{"formula": "Er2Zn17", "sg": "R-3m", "xc": "r²SCAN", "resistivity times mean free path along worst axis [×10⁻¹⁶ Ω m²]": 20.3}
{"formula": "Ag2NaPO4", "sg": "I-42m", "xc": "r²SCAN", "mean Bader charge (Na) [e]": 0.90, "mean Bader charge (Ag) [e]": 0.65, "mean Bader charge (P) [e]": 3.83, "mean Bader charge (O) [e]": -1.51}
{"formula": "Na8Sb2S", "sg": "C2/m", "case": "121Sb Mössbauer spectrum", "xc": "r2SCAN+rVV10", "isomer shift against InSb (Sb) [mm/s]": 1.28, "quadrupole coupling (Sb) [mm/s]": 2.78, "field gradient Vzz (Sb) [×10²¹ V/m²]": -6.35, "field gradient's asymmetry (Sb)": 0.31}
{"formula": "SnRu5Mg2Si2", "sg": "P4/mbm", "xc": "r²SCAN", "states at the Fermi level per eV per atom of its element (Ru 4d)": 1.00, "states at the Fermi level per eV per atom of its element (Sn 5s)": 0.018, "states at the Fermi level per eV per atom of its element (Sn 5p)": 0.20, "states at the Fermi level per eV per atom of its element (Si 3p)": 0.15}